First-principles data

## alpha-AgF2 in Pbca, sheet, 1 layer
rev-vdW-DF2 results
work function: 7.33 eV